First-principles data

With r2SCAN+U, we obtain for AgBiCoF6 (space group P-31c) a largest spin moment within a sphere of 2.65 μB.
With r²SCAN, we obtain for La3Co2Ga2 (space group Immm) a largest spin moment within a sphere of 1.37 μB.
With r2SCAN+U, we obtain for AgCuPu₂O₈ (space group P1̄) a largest spin moment within a sphere of 1.99 μB.
Calculations on CuMgO₂ (space group I4₁/amd) with r2SCAN+U yield a largest spin moment within a sphere of 0.62 μB.
Calculations on CrPd₄Cu (space group P4/mmm) with r²SCAN yield a largest spin moment within a sphere of 3.11 μB.
With r²SCAN, we obtain for Ag₂HgRuF₈ (space group P2/m) a largest spin moment within a sphere of 1.14 μB.
With r2SCAN+rVV10, we obtain for NaHg₂F₈ (space group C2/m) a largest spin moment within a sphere of 0.16 μB.
With r2SCAN+U+rVV10, we obtain for Cr₂O₅ (space group P1̄) a largest spin moment within a sphere of 0.75 μB.
With r2SCAN+U+rVV10, we obtain for Mn₃In₂I₈ (space group C2/m) a largest spin moment within a sphere of 4.62 μB.
Calculations on FeSn₂F₆ (space group P2₁/c) with r2SCAN+U yield a largest spin moment within a sphere of 3.47 μB, a mean spin splitting in the top 1 eV of filled states of 0.000 eV, a mean spin splitting in the bottom 1 eV of empty states of 0.019 eV and a best other order less best altermagnet of 0.0 meV per magnetic atom.
With r2SCAN+U, we obtain for AgCrO₂F₂ (space group P2₁/m) a largest spin moment within a sphere of 1.08 μB.
Calculations on MnFe₂Co₃Sn₆ (space group P2/m) with r²SCAN yield a largest spin moment within a sphere of 3.22 μB.
Calculations on Fe2Cr3O12 (space group P-1) with r2SCAN+U yield a largest spin moment within a sphere of 3.94 μB.
Calculations on La2V2N5 (space group P1) with r²SCAN yield a largest spin moment within a sphere of 0.56 μB and a best other order less best altermagnet of -95 meV per magnetic atom.
Calculations on ZrAg₂ (space group Cmcm) with r²SCAN yield a largest spin moment within a sphere of 0.44 μB.
Calculations on CsAcCoO₄ (space group P2₁/m) with r2SCAN+U yield a largest spin moment within a sphere of 2.93 μB.